Cd5SnS5Te (space group P3m1, #156) | r²SCAN (remark: doubtful: the gap is so narrow that the bands may be inverted) | mh* (harmonic average over directions) 0.606 m0
RbKBa2Sb2 (space group P-6m2, #187) | r²SCAN | mh* (harmonic average over directions) 0.208 m0